1. bare W(110), tetrakis(dimethylamido)hafnium adsorbed on a full inhibitor layer of HCOOH (bound by HCOOH → CHO2* + ½ H2; 7.4 per nm²), 1.48 nm² cell, gas at 10 Pa: transition-state theory on optB88-vdW//r2SCAN+rVV10 (remark: not checked against measurements; with estimated vibrations) lg θeq for molecular adsorption at 250 °C, with no reactions considered -6.5
2. O at the asymmetric 52.2° grain boundary (3 -4 0)/(2 -11 10) (Σ75) in fcc Ir, lowest arrangement found, 1.8 solute atoms per nm²: r2SCAN + Landauer transport (remark: this method missed its lab check on pure metals' clean boundaries; the solute changed the boundary's structure) change in specific resistance relative to the clean grain boundary 0.066 fΩ m², area-normalized resistance 0.653 fΩ m², mean electron reflection probability for incidence from the (3 -4 0) grain 57.3 %, mean electron reflection probability for incidence from the (2 -11 10) grain 56.6 %, ballistic Landauer conductance per unit area 0.8717 ×10¹⁵ S/m²
3. In single atom on pristine 1H-phase MoS2 monolayer, free-standing: HSE06+rVV10 on r2SCAN+rVV10 geometries (remark: not checked against measurements) cross-layer diffusion barrier starting at the landing site 6.37 eV
4. a-Si3N4 with 4.3 NH2/nm² and 4.3 NH/nm², reaction RuO4 → RuO4* (in which the surface's Si-N bond parts) at a full inhibitor layer of benzotriazole (bound by benzotriazole + NH2* → C6H4N3* + NH3; 3.4 per nm²), at a gas pressure of 10 Pa, in a 1.16 nm² simulation cell: transition-state theory on r2SCAN+rVV10 (remark: not checked against measurements; a structure isn't fully relaxed; from a constrained structure, not a true saddle; its edge-sharing tetrahedra may be unusually reactive; one patch of a glass that a learned potential made; the slab has a lower form; with estimated vibrations) lg(A/s⁻¹) for the forward reaction of the adsorbed reactant, T = 250 °C 12.3, decadic logarithm of the rate coefficient in s⁻¹ for reaction out of the adsorbed state at 250 °C -20.7
5. isolated Pt atom on a suspended pristine 1T-TiS2 monolayer, as adsorbed: r2SCAN+rVV10 Bader partial charge of platinum -0.06 e, Hirshfeld spin population of Pt, N↑ − N↓ 0.00 μB, total spin moment M_tot 0 μB, r_min(Pt–S) 2.26 Å, r_min(Pt–Ti) 2.76 Å
6. SnCl4 adsorbed on α-cristobalite SiO2(101) with 4.9 single silanols per nm², coverage 0.61 per nm², intact: ωB97M-V//r2SCAN+rVV10 (remark: the same calculation in r2SCAN+rVV10 missed its lab check) adsorption energy E_ads (negative = exothermic) -0.64 eV
7. nitrogen-on-oxygen substitutional defect in InGaZnO4 (amorphous), where the host O had one 1.97 Å bond to Zn and three bonds to In of 2.06, 2.20 and 2.21 Å: r2SCAN (remark: a learned potential made the glass; not checked against measurements, and a related check on crystals missed; a single hole may be bound too weakly; one site in one model; the holes would rather be in the valence band) effective U parameter (correlation energy) 0.85 eV
8. gas-phase dissociation SnMe2(NMe2) → SnMe2 + NMe2: B2GP-PLYP-D3(BJ)//ωB97X-D3(BJ) (remark: not checked against measurements) bond dissociation energy at 0 K 1.58 eV
9. H2_ads → 2 H_ads on Ru(0001) (CO precoverage = 9.8 nm⁻²), cell cross-section 1.02 nm^2: r2SCAN+rVV10//rev-vdW-DF2 (remark: not checked against measurements) reaction energy with each species adsorbed separately -0.66 eV
10. surface dissociation step HN(CH3)2* + * → N(CH3)2* + H* on Al/Rh-terminated RhAl(110): r2SCAN+rVV10//rev-vdW-DF2 (remark: the same calculation in rev-vdW-DF2 missed its lab check) ETS − EIS, with the adsorbed reactant as initial state 1.06 eV, transition-state energy relative to the gas-phase reactant -0.14 eV
11. F_O defect in a-In-Zn-O (In/Zn = 1/5), O site initially coordinated by four Zn (1.96, 1.99, 2.01, 2.09 Å), Fermi level at the CBM, chemical potentials from ½F2 and ½O2: HISS (remark: a learned potential made the glass; not checked against measurements; one site in one model; includes a lasting rearrangement of the glass) E^f (q = -1) 0.65 eV
12. free-standing wz-ZnO(11-20) (bulk space group P6_3mc, thickness of 10 cation layers), 3 H2O adsorbed on each surface per 29 Å² cell: PBEsol on r2SCAN+rVV10 geometries (remark: not checked against measurements; some molecules are loosely bound and turn easily; sensitive to the arrangement of H) vacuum-level difference ΔE_vac between the two sides (absolute value) 0.01 eV
13. aqueous reaction of H3PO4 with Si(OH)3–NHSiF3 (a molecular model of silicon nitride) to cleave the Si–N linkage, extra explicit waters: 3, etchant: 1 M, mechanism: associative: ωB97M-V/SMD//B3LYP-D4 (remark: this method missed its lab check) relative Gibbs energy of intermediate 3 (adduct, 25 °C, separated reactants = 0) 60.4 kJ mol⁻¹, Gibbs energy of the fourth transition state relative to the separated reactants (Si-N breaks and 2 H transfers, 25 °C) 62.1 kJ/mol, ΔG of the product complex vs. separated reactants (25 °C) -9.4 kJ mol⁻¹
14. amorphous WO3 with 4.1 × 10¹⁴ OH/cm² (model of W native oxide), reaction O-H* + Ru(PhEt)(Et-chd) → O-Ru(Et-chd)(PhEt·H)* (Ru(PhEt)(Et-chd) = (1-ethyl-1,4-cyclohexadiene)(ethylbenzene)ruthenium), simulation cell cross-section 1.46 nm²: optB88-vdW//r2SCAN+rVV10 (remark: r2SCAN+rVV10 missed its lab check on barriers; a lower path may exist; an electron probably moves on adsorption; crowded by its periodic images; may be too low, as electrons probably enter the slab's coarsely sampled conduction band; one patch of a glass that a learned potential made; the adsorbed molecule is an ion) Ea from the adsorbed state 0.83 eV
15. substitutional Br at the Zr site 4.6 Å below the Si-terminated ZrSi2(021) surface, axes c < a < b, Br relaxes off the site: RPBE on rescaled rev-vdW-DF2 geometries (remark: the same calculation in rev-vdW-DF2 missed its lab check on pure metals; a host atom moved far off its site) E_sub (Br from HBr(g) − ½H2(g), Zr to Zr(s)) 5.79 eV
16. AlF* → Al* + F* on Mo(110): RPBE//rev-vdW-DF2 (remark: this method puts whole depositions too far uphill) reaction energy with each species adsorbed separately 0.95 eV
17. F atom elimination from SnHF upon gas-phase electron capture to leave the SnH⁻ anion: B2GP-PLYP-D3(BJ)//ωB97X-D3(BJ) (remark: not checked against measurements) 0 K thermochemical threshold energy 3.82 eV
18. T-phase (P42/nmc) HfO2 (101) film with 5 layers of metal ions and vacuum on both sides, ε∥ = +3% (biaxial), both faces clean, symmetry constraints on, (hkl) in the 3.6 × 3.6 × 5.2 Å setting: one-shot HSE06 on r2SCAN+rVV10 orbitals and geometries (remark: not checked against measurements; keeps its phase only while its symmetry is held; the k-mesh can miss a band edge) Eea relative to the bulk conduction-band edge (mean of both sides) 1.79 eV
19. Ba7Al4Ge9 (Fmm2), structure optimized with r2SCAN, axes chosen so that b > a > c: r2SCAN + Boltzmann transport with a constant mean free path (remark: this method missed its lab check; the bands' parts of the mean Hall coefficient nearly cancel, so unequal scattering could change even its sign; so anisotropic that a polycrystal's value can lie far from the mean) weak-field ordinary Hall coefficient at 295 K with the magnetic field along the a axis 13.8 ×10⁻¹⁰ m³/C, low-field ordinary Hall constant at 295 K for a field applied along the b direction (positive if hole-like) 3.20 ×10⁻¹⁰ m³/C, low-field ordinary Hall coefficient RH at 295 K for B ∥ c -29.8 ×10⁻¹⁰ m³/C, directionally averaged low-field Hall coefficient R0 at T = 295 K -4.26 ×10⁻¹⁰ m³/C
20. S-covered Cu(111) at a coverage of 18.2 S atoms/nm², starting from the clean surface, 0.66 nm^2 surface supercell: r2SCAN+rVV10 (remark: a rebuilt layer, which a real surface needn't reach; from a provisional projection) mean S–Cu pair ICOHP for added S located more than 0.6 Å below the topmost of its 5 bonded Cu -1.77 eV, average S-Cu bond order (ICOBI) for added S bonded to 5 Cu (at least one of them more than 0.6 Å above the S) 0.25
21. monolayer MoS2, after adsorbing 1.4 H per nm², reaction H(g) → H(surface), 1.40 nm² cell: HSE06//r2SCAN+rVV10 (remark: not checked against measurements) average reaction energy from zero to this coverage -0.74 eV
22. amorphous 3:2:1 indium-gallium-zinc oxide, O atom (bonded to 3 In; to 3 In and 1 Ga without the defect; 3.63 Å from the defect) at an O vacancy (charge +2; the missing O was bonded to 2 In and 1 Ga; nearest metals In at 2.2 Å, Ga at 2.3 Å, In at 2.6 Å, In at 3.0 Å and Ga at 3.4 Å): r2SCAN (remark: such values missed their lab check; a learned potential made the glass; the sign means little, as η is near 1) ¹⁷O quadrupolar coupling constant C_Q 4.47 MHz, quadrupolar asymmetry 0.94
23. 4H-silicon carbide, Sn-on-Si substitution (SnSi), 4H, hexagonal silicon site, neutral charge state, defect density 1e20 cm⁻³: PBEsol (partly with r2SCAN force constants) + T-matrix and Boltzmann transport (remark: the same calculation in r2SCAN missed its lab check; from a small supercell, whose images affect the defect strongly) lattice thermal conductivity perpendicular to the c axis at 300 K 165 W/(m·K), lattice contribution to the thermal conductivity in the c direction at 300 K 145 W/(m·K)
24. gas-phase dissociation Ti(C5Me5)⁻ → Ti + C5Me5⁻: ωB97M-V//ωB97X-D3(BJ) (remark: not checked against measurements; a ground state's spin is unsure) reaction energy for dissociation at 0 K 2.44 eV
25. amorphous 1:2:1 indium-gallium-zinc oxide, Zn atom (bonded to 4 O; 3.29 Å from the defect) at an O vacancy holding one H (charge -1; as H on metal; the missing O was bonded to 1 In, 2 Ga and 1 Zn; nearest metals Zn at 1.8 Å, In at 2.2 Å, Ga at 2.4 Å, Ga at 3.1 Å and Zn at 3.4 Å): r2SCAN (remark: such values missed their lab check; a learned potential made the glass; it may ionize in a larger cell; metals trap two of the electrons, and in HSE06 such forms are almost never as stable as charge +1) nuclear quadrupole coupling constant C_Q of ⁶⁷Zn 31.1 MHz, quadrupolar asymmetry 0.45
26. Hacac (enol) on bare GaN(10-10), coverage 1.01 per nm², reacted: split into C5H7O2 (on Ga) and H (on N), 1 O-H bond opened: rev-vdW-DF2//r2SCAN+rVV10 (remark: not checked against measurements; other products may be lower) energy of reactive adsorption from the gas phase, negative for exothermic adsorption -3.13 eV
27. amorphous Al2O3 with 7.2 OH per nm², reaction O-H* + Hf(MeCp)2Me(OMe) → O-Hf(MeCp)2(OMe)* + CH4 (Hf(MeCp)2Me(OMe) = methoxo(methyl)bis(methylcyclopentadienyl)hafnium), 2.22 nm² cell: r2SCAN+rVV10 (remark: one patch of a glass that a learned potential made; the slab has a lower form) d(Hf–O) of the new bond in the product 1.94 Å
28. freestanding (-111)-oriented monoclinic HfO2 (P21/c) thin film with a thickness of 6 cation layers, 2×1 cell, bare, doped with 1 Si for Hf per 87 Å² cell, dopants in the outermost cation layer: one-shot HSE06 on r2SCAN+rVV10 orbitals and geometries (remark: the same calculation in r2SCAN+rVV10 missed its lab check) segregation energy relative to the film center (negative = favorable) -1.345 eV per Si
29. gas-phase reaction Si(CH3)3(N(CH3)2) + Si(CH3)(OSiH3)3 → Si(CH3)4 + Si(OSiH3)3(N(CH3)2), second reactant: a molecular model of a methyl; surface modeled: a low-k organosilicate: ωB97X-D3(BJ) length of the reacting Si–N bond in the first reactant 1.74 Å, Si–N Mayer bond order in the first reactant (reacting bond) 1.07, Si Hirshfeld charge (first reactant) 0.41 e, length of the silicon–carbon bond that reacts in the second reactant 1.84 Å, Mayer bond index for the Si-C bond that reacts in the second reactant 1.22, q_Hirshfeld(Si) at the reaction site in reactant 2 0.57 e
30. atomic H adsorbed on Ni/Si-terminated NiSi(111) precovered with 5.2 H per nm², cell cross-section 1.16 nm^2: rev-vdW-DF2 (remark: the layer rearranges into a higher form than its reference, and a lower one may exist; the search may have missed a lower arrangement of the layer) closest H(ads)–Si(surf) contact 1.51 Å
31. (2×1) Si0.5Ge0.5(100) with one hydrogen atom chemisorbed on each atom of the surface dimers, etch step (*Ge)(*GeH)(*Si)Si(OH) + H2O(g) → (*Ge)(*GeH)Si(OH)2 + *SiH (H2O breaking the Si-Si back bond), Si site with initial bond lengths Si–O 1.66 Å, Si–Si 2.36 Å, Si–Ge 2.40 and 2.47 Å, cleavage of the 2.36 Å bond, 1.22 nm² surface cell: transition-state theory on r2SCAN+rVV10 (remark: this method missed its lab check on barriers; one random arrangement of the alloy) log₁₀ of the barrier-crossing rate (s⁻¹ per free site) from the gas phase at 25 °C and 1 Torr -15.9, log₁₀ of the barrier-crossing rate (s⁻¹ per free site) from the gas phase at 250 °C and 1 Torr -8.2, log₁₀ of the barrier-crossing rate (s⁻¹ per free site) from the gas phase at 600 °C and 1 Torr -4.0, log₁₀[k(25 °C)/s⁻¹] for reaction from the adsorbed complex -14.0, log₁₀[k(250 °C)/s⁻¹] for reaction from the adsorbed complex -3.1, log₁₀[k(600 °C)/s⁻¹] for reaction from the adsorbed complex 2.7
32. Co(iPr-amd)2 adsorbed on Si-terminated CoSi2(111) precovered with 16.1 Si per nm², 1.49 nm² cell, iPr-amd: N,N'-diisopropylacetamidinate: r2SCAN+rVV10//rev-vdW-DF2 (remark: the same calculation in rev-vdW-DF2 missed its lab check on clean surfaces; may be bound too weakly, as this method favours another spin) E_ads (negative if bound) -1.28 eV